compound; case; functional; remark; Ti 2p3/2 core-level binding energy (CLBE, Fermi-level reference, aligned to one measured peak) [eV]
clean C54-TiSi₂(001); "surface Ti atom (bonded to 8 Si, and to N of the adsorbate; 0.2 Å above the adsorbate-free surface's top heavy atom; one of 3 alike) beside reacted Ta(NMe2)5 (split into C8H24N4Ta (on Si and Ti) and C2H6N (on Ti)), adsorbed at an areal density of 0.64/nm²"; r2SCAN ΔSCF on r2SCAN+rVV10 geometries; "its lab check passed, but had no case like this; the thin slab distorts; the surface is metastable, as it has a lower form; its calibration, in a metal, may not carry over; other products may be lower"; 454.26
TiN(100) (clean surface); "surface Ti atom (bonded to 5 N, and to N of the adsorbate; level with the adsorbate-free surface's top heavy atom; one of 3 alike) beside reacted Sn(NMe2)4 (split into C6H18N3Sn (on Ti) and C2H6N (on Ti)), adsorbed at an areal density of 0.86/nm²"; r2SCAN ΔSCF on r2SCAN+rVV10 geometries; "its lab check passed, but had no case like this; its calibration, in a metal, may not carry over; other products may be lower"; 455.07